- 8-formula-unit perovskite BaZrO₃ cell containing 1 In and 1 Ta in place of Zr atoms, most favorable arrangement found, cell and ions relaxed, space group P1̄, referred to pseudo-cubic axes a ≤ b ≤ c: PBEsol (remark: the same calculation in PBEsol on the r2SCAN+rVV10 structure missed its lab check; its symmetry isn't settled) optical dielectric constant along the a axis 4.91, high-frequency dielectric constant along b 4.94, ε∞ along c 4.90